Calculated properties

crystal  symmetry  system  method  result
AlBiInP  Cm, monoclinic  -  PBE  K$_0$ 46 GPa
wolfram (W)  -  (110) thin film, about 13 Å thick, with Co for the outermost W  PBEsol  E$_{vac}$ − E$_F$ 4.34 eV
HfN$_3$Ti$_2$  P$\bar{3}$m1, trigonal  neutral $\mathrm{Hf_{Ti}}$, 24-atom cell, from the pure elements  MACE-MPA-0 (machine-learned potential)  defect formation enthalpy ΔH$_f$ 0.07 eV
Ga$_4$Ti$_5$  P6$_3$/mcm, hexagonal  neutral $\mathrm{V_{Ti}}$ (14-fold site), 36-atom cell, Ga-rich  PBEsol  defect formation enthalpy ΔH$_f$ 1.80 eV
yttrium orthoniobate (YNbO$_4$)  P2/c, monoclinic  $\mathrm{W_{Nb}}$, 1 in 4  r2SCAN  net μ$_{spin}$ per cell 1 Bohr magnetons; largest local magnetic moment (spin contribution) 0.723 Bohr magnetons
scandium sesquioxide (Sc$_2$O$_3$)  C2/m, monoclinic  (100) slab, 22.5 Å film  r2SCAN  E$_{vac}$ − E$_{CBM}$ 2.52 eV
Be$_3$MgO$_4$  I$\bar{4}$2m, tetragonal  -  HSE06  calculated largest energy gap near the Fermi level 7.715 eV; calculated electronic gap between occupied and empty levels 7.715 eV
cubic strontium zirconium trioxide  Pm$\bar{3}$m, cubic  -  PBE  highest Gamma-point phonon wavenumber of the calculated cell 823.1 1/cm